Simulation summary

the Ba-Sr-In-Sn compound BaSrInSn (Amm2) was studied in r2SCAN, where its C44 equals 15.8 GPa, its C55 equals 18.0 GPa and its C66 equals 28.2 GPa.

Within r2SCAN, the La-Mg-Zn compound LaMg4Zn (P-62m) is found to have a C11 of 64.3 GPa, a C12 of 32.2 GPa, a C13 of 30.3 GPa, a C33 of 82.2 GPa and a C44 of 42.2 GPa.

Within r2SCAN, the Pd-Bi compound Pd2Bi (I4/mmm) is found to have a C11 of 131 GPa, a C12 of 115 GPa, a C13 of 108 GPa, a C33 of 202 GPa, a C44 of 19.2 GPa and a C66 of 48.5 GPa.

the Zr-Pt-Au-Al compound Zr3Pt2AuAl3 (P-62m) was studied in r2SCAN, where its C11 equals 233 GPa, its C12 equals 99.3 GPa, its C13 equals 134 GPa, its C33 equals 214 GPa and its C44 equals 88.5 GPa.

Within r2SCAN, Ba5Nb5O14 (P2/m) is found to have a C44 of 79.3 GPa, a C55 of 89.3 GPa, a C66 of 87.1 GPa, a C15 of 34.8 GPa, a C25 of 9.2 GPa and a C35 of 13.3 GPa.

Ba4YFe3O12 (barium yttrium iron oxide) (P-1) was studied in r²SCAN+U, where its C24 equals 5.7 GPa, its C25 equals 2.6 GPa, its C26 equals 0.9 GPa, its C34 equals -6.0 GPa, its C35 equals -1.5 GPa and its C36 equals 0.2 GPa.

Within r2SCAN, NbV3C2As2 (P3m1) is found to have a C11 of 347 GPa, a C12 of 122 GPa, a C13 of 159 GPa, a C33 of 355 GPa, a C44 of 173 GPa and a C14 of -6.3 GPa.

Within r²SCAN+U, TlMnF4 (thallium manganese fluoride) (C2/c) is found to have a C44 of 35.5 GPa, a C55 of 24.0 GPa, a C66 of 21.4 GPa, a C15 of 8.0 GPa, a C25 of 0.0 GPa and a C35 of -4.0 GPa.

Ti3NbZn (C2/m) was studied in r2SCAN, where its C44 equals 48.3 GPa, its C55 equals 42.8 GPa, its C66 equals 21.0 GPa, its C15 equals -7.5 GPa, its C25 equals 6.7 GPa and its C35 equals -3.5 GPa.

Within r2SCAN, Pr4B4O11F2 (C2/c) is found to have a C46 of -11.4 GPa.

CuPdCl4 (copper palladium chloride) (P-1) was studied in r²SCAN+rVV10, where its C24 equals 0.3 GPa, its C25 equals 0.1 GPa, its C26 equals 0.1 GPa, its C34 equals -8.2 GPa, its C35 equals -6.2 GPa and its C36 equals 1.7 GPa.

Li2(N2H4)(BH4)2 (P2_12_12_1) was studied in r²SCAN+rVV10, where its C44 equals 5.5 GPa, its C55 equals 9.1 GPa and its C66 equals 13.2 GPa.